Calculated properties

TiBr<sub>3</sub>* on Al-terminated Al<sub>3</sub>Ti(110) / detailed balance with unit sticking on rev-vdW-DF2 (remark: this method missed its lab check on binding energies; the program warned about an electronic state) / base-10 logarithm of the desorption rate constant in s⁻¹ at 200 °C: -10.7 / base-10 logarithm of the desorption rate constant in s⁻¹ at 300 °C: -5.8 / base-10 logarithm of the desorption rate constant in s⁻¹ at 400 °C: -2.3
Si-terminated C49-TiSi<sub>2</sub>(021) slab (cell edges a < c < b) with adsorbed SiI<sub>3</sub>OCH(CH<sub>3</sub>)<sub>2</sub> / detailed balance with unit sticking on optB88-vdW//rev-vdW-DF2 (remark: the same calculation in rev-vdW-DF2 missed its lab check on binding energies) / base-10 logarithm of the desorption rate constant in s⁻¹ at 200 °C: 8.8 / base-10 logarithm of the desorption rate constant in s⁻¹ at 300 °C: 10.3 / base-10 logarithm of the desorption rate constant in s⁻¹ at 400 °C: 11.4
AlH(CH3)2 adsorbed on Al/Co-terminated CoAl(110) / detailed balance with unit sticking on rev-vdW-DF2 (remark: this method missed its lab check on binding energies; some starts fell apart, so it may be short-lived) / base-10 logarithm of the desorption rate constant in s⁻¹ at 200 °C: -9.7 / base-10 logarithm of the desorption rate constant in s⁻¹ at 300 °C: -5.1 / base-10 logarithm of the desorption rate constant in s⁻¹ at 400 °C: -1.9
CuCl/Cu(111) / detailed balance with unit sticking on rev-vdW-DF2 (remark: this method missed its lab check on binding energies) / base-10 logarithm of the desorption rate constant in s⁻¹ at 200 °C: -9.6 / base-10 logarithm of the desorption rate constant in s⁻¹ at 300 °C: -5.2 / base-10 logarithm of the desorption rate constant in s⁻¹ at 400 °C: -2.2
AlH<sub>3</sub>* on Al-terminated Al<sub>3</sub>Ta(110) / detailed balance with unit sticking on optB88-vdW//rev-vdW-DF2 (remark: the same calculation in rev-vdW-DF2 missed its lab check on binding energies) / base-10 logarithm of the desorption rate constant in s⁻¹ at 200 °C: -4.6 / base-10 logarithm of the desorption rate constant in s⁻¹ at 300 °C: -0.9 / base-10 logarithm of the desorption rate constant in s⁻¹ at 400 °C: 1.6
CF<sub>3</sub>CHCHC(CF<sub>3</sub>)O/θ-CuAl<sub>2</sub>(001) (Al-terminated) / detailed balance with unit sticking on r²SCAN+rVV10//rev-vdW-DF2 (remark: the same calculation in rev-vdW-DF2 missed its lab check on binding energies) / base-10 logarithm of the desorption rate constant in s⁻¹ at 200 °C: -17.1 / base-10 logarithm of the desorption rate constant in s⁻¹ at 300 °C: -10.7 / base-10 logarithm of the desorption rate constant in s⁻¹ at 400 °C: -6.2
IrCp(CO)2 adsorbed on Al/Ir-terminated IrAl(110) / detailed balance with unit sticking on RPBE//rev-vdW-DF2 (remark: the same calculation in rev-vdW-DF2 missed its lab check on binding energies) / base-10 logarithm of the desorption rate constant in s⁻¹ at 200 °C: 6.2 / base-10 logarithm of the desorption rate constant in s⁻¹ at 300 °C: 8.4 / base-10 logarithm of the desorption rate constant in s⁻¹ at 400 °C: 9.9
SiF<sub>2</sub> adsorbate on a Ni/Si-terminated NiSi(010) slab (bulk axes b < a < c) / detailed balance with unit sticking on optB88-vdW//rev-vdW-DF2 (remark: the same calculation in rev-vdW-DF2 missed its lab check on binding energies; some starts fell apart, so it may be short-lived) / base-10 logarithm of the desorption rate constant in s⁻¹ at 200 °C: -5.0 / base-10 logarithm of the desorption rate constant in s⁻¹ at 300 °C: -1.2 / base-10 logarithm of the desorption rate constant in s⁻¹ at 400 °C: 1.4
HCN adsorbed on Mo/Si-terminated tetragonal MoSi2(110) / detailed balance with unit sticking on rev-vdW-DF2 (remark: this method missed its lab check on binding energies) / base-10 logarithm of the desorption rate constant in s⁻¹ at 200 °C: -5.6 / base-10 logarithm of the desorption rate constant in s⁻¹ at 300 °C: -1.6 / base-10 logarithm of the desorption rate constant in s⁻¹ at 400 °C: 1.2
atomic I adsorbate on the NiSi<sub>2</sub>(111) surface with Si termination / detailed balance with unit sticking on rev-vdW-DF2 (remark: this method missed its lab check on binding energies) / base-10 logarithm of the desorption rate constant in s⁻¹ at 200 °C: -12.4 / base-10 logarithm of the desorption rate constant in s⁻¹ at 300 °C: -7.8 / base-10 logarithm of the desorption rate constant in s⁻¹ at 400 °C: -4.6
Al(CH<sub>3</sub>)<sub>2</sub>I/Mo(111) / detailed balance with unit sticking on optB88-vdW//rev-vdW-DF2 (remark: the same calculation in rev-vdW-DF2 missed its lab check on binding energies; some starts fell apart, so it may be short-lived) / base-10 logarithm of the desorption rate constant in s⁻¹ at 200 °C: -16.9 / base-10 logarithm of the desorption rate constant in s⁻¹ at 300 °C: -10.7 / base-10 logarithm of the desorption rate constant in s⁻¹ at 400 °C: -6.4
Si-terminated HfSi(210) (lattice constants b < c < a) with adsorbed SiBr<sub>4</sub> / detailed balance with unit sticking on r²SCAN+rVV10//rev-vdW-DF2 (remark: the same calculation in rev-vdW-DF2 missed its lab check on binding energies) / base-10 logarithm of the desorption rate constant in s⁻¹ at 200 °C: 7.6 / base-10 logarithm of the desorption rate constant in s⁻¹ at 300 °C: 9.0 / base-10 logarithm of the desorption rate constant in s⁻¹ at 400 °C: 10.0
MoOBr<sub>2</sub>* on Si-terminated Mo<sub>5</sub>Si<sub>3</sub>(110) / detailed balance with unit sticking on rev-vdW-DF2 (remark: this method missed its lab check on binding energies) / base-10 logarithm of the desorption rate constant in s⁻¹ at 200 °C: -25.8 / base-10 logarithm of the desorption rate constant in s⁻¹ at 300 °C: -17.9 / base-10 logarithm of the desorption rate constant in s⁻¹ at 400 °C: -12.3
H<sub>2</sub>O/Ru(10-11) / detailed balance with unit sticking on optB88-vdW//rev-vdW-DF2 (remark: the same calculation in rev-vdW-DF2 missed its lab check on binding energies) / base-10 logarithm of the desorption rate constant in s⁻¹ at 200 °C: 8.5 / base-10 logarithm of the desorption rate constant in s⁻¹ at 300 °C: 9.6 / base-10 logarithm of the desorption rate constant in s⁻¹ at 400 °C: 10.2
MoOI4 adsorbed on Si-terminated Mo3Si(110) / detailed balance with unit sticking on rev-vdW-DF2 (remark: this method missed its lab check on binding energies) / base-10 logarithm of the desorption rate constant in s⁻¹ at 200 °C: -26.0 / base-10 logarithm of the desorption rate constant in s⁻¹ at 300 °C: -18.3 / base-10 logarithm of the desorption rate constant in s⁻¹ at 400 °C: -12.8
AlI adsorbed on the Al/Rh termination of RhAl(110) / detailed balance with unit sticking on rev-vdW-DF2 (remark: this method missed its lab check on binding energies) / base-10 logarithm of the desorption rate constant in s⁻¹ at 200 °C: -16.0 / base-10 logarithm of the desorption rate constant in s⁻¹ at 300 °C: -10.4 / base-10 logarithm of the desorption rate constant in s⁻¹ at 400 °C: -6.5
CH<sub>3</sub>NCH<sub>2</sub>/Ni(111) / detailed balance with unit sticking on optB88-vdW//rev-vdW-DF2 (remark: the same calculation in rev-vdW-DF2 missed its lab check on binding energies) / base-10 logarithm of the desorption rate constant in s⁻¹ at 200 °C: 4.2 / base-10 logarithm of the desorption rate constant in s⁻¹ at 300 °C: 6.5 / base-10 logarithm of the desorption rate constant in s⁻¹ at 400 °C: 8.1
NbCl3 adsorbed on Si-terminated NbSi2(10-12) / detailed balance with unit sticking on r²SCAN+rVV10//rev-vdW-DF2 (remark: the same calculation in rev-vdW-DF2 missed its lab check on binding energies; the surface itself rearranges) / base-10 logarithm of the desorption rate constant in s⁻¹ at 200 °C: -26.7 / base-10 logarithm of the desorption rate constant in s⁻¹ at 300 °C: -18.8 / base-10 logarithm of the desorption rate constant in s⁻¹ at 400 °C: -13.2
N<sub>2</sub> adsorbed on Si-terminated t-WSi<sub>2</sub>(112) / detailed balance with unit sticking on optB88-vdW//rev-vdW-DF2 (remark: the same calculation in rev-vdW-DF2 missed its lab check on binding energies) / base-10 logarithm of the desorption rate constant in s⁻¹ at 200 °C: 11.7 / base-10 logarithm of the desorption rate constant in s⁻¹ at 300 °C: 11.9 / base-10 logarithm of the desorption rate constant in s⁻¹ at 400 °C: 11.9
CH3CCH adsorbed on Al/Ni-terminated NiAl(110) / detailed balance with unit sticking on optB88-vdW//rev-vdW-DF2 (remark: the same calculation in rev-vdW-DF2 missed its lab check on binding energies) / base-10 logarithm of the desorption rate constant in s⁻¹ at 200 °C: -2.7 / base-10 logarithm of the desorption rate constant in s⁻¹ at 300 °C: 0.8 / base-10 logarithm of the desorption rate constant in s⁻¹ at 400 °C: 3.2
cyclo[CH<sub>2</sub>CH<sub>2</sub>CH<sub>2</sub>CHCH](ads) on CoSi<sub>2</sub>(110), Co/Si-terminated / detailed balance with unit sticking on r²SCAN+rVV10//rev-vdW-DF2 (remark: the same calculation in rev-vdW-DF2 missed its lab check on binding energies) / base-10 logarithm of the desorption rate constant in s⁻¹ at 200 °C: 2.3 / base-10 logarithm of the desorption rate constant in s⁻¹ at 300 °C: 5.0 / base-10 logarithm of the desorption rate constant in s⁻¹ at 400 °C: 6.9
PtI<sub>2</sub> adsorbed on Si-terminated PtSi(011) (axes b < a < c) / detailed balance with unit sticking on rev-vdW-DF2 (remark: this method missed its lab check on binding energies) / base-10 logarithm of the desorption rate constant in s⁻¹ at 200 °C: -30.6 / base-10 logarithm of the desorption rate constant in s⁻¹ at 300 °C: -22.3 / base-10 logarithm of the desorption rate constant in s⁻¹ at 400 °C: -16.5
cyclo[CH(SiCl3)CHCHCHCH] adsorbed on Si-terminated ZrSi2(021) (axes c < a < b) / detailed balance with unit sticking on rev-vdW-DF2 (remark: this method missed its lab check on binding energies) / base-10 logarithm of the desorption rate constant in s⁻¹ at 200 °C: 3.8 / base-10 logarithm of the desorption rate constant in s⁻¹ at 300 °C: 6.5 / base-10 logarithm of the desorption rate constant in s⁻¹ at 400 °C: 8.3
NHNH/Ir(111) / detailed balance with unit sticking on RPBE//rev-vdW-DF2 (remark: the same calculation in rev-vdW-DF2 missed its lab check on binding energies) / base-10 logarithm of the desorption rate constant in s⁻¹ at 200 °C: 4.4 / base-10 logarithm of the desorption rate constant in s⁻¹ at 300 °C: 6.6 / base-10 logarithm of the desorption rate constant in s⁻¹ at 400 °C: 8.2